When the etch step (*C)3CH + HF(g) → (*C)2CHF + *CH (HF breaking the C-C back bond) on diamond(111):H at one monolayer, one H bonded to each outermost C atom (periodic slab with a lateral area of 0.88 nm²) is calculated with r²SCAN+rVV10 (remark: charges from the smooth valence density), the Bader charge QB (reacting F, TS) is -0.64 e and the Bader charge QB (reacting H, TS) is -0.04 e.

We ran r²SCAN+rVV10 on the ligand transfer F* + Htfac → tfac* + HF (tfac = trifluoroacetylacetonate), which hands tfac to a top Zn atom (originally bonded to 4 F and 1 O) on fluorinated wurtzite ZnO(10-10) with 11.9 F/nm² (lateral cell area of 1.34 nm²) (remark: the surface is metastable, as it has a lower form) and found that its Bader charge of the reacting F atom in the activated complex is -0.76 e and its Bader charge of the reacting H atom in the activated complex is 0.68 e.